{"compound": "Sc₂Ti₂S₇", "space_group": "C2/m, No. 12", "method": "LDA+U", "calculated min. direct gap [eV]": 0.752}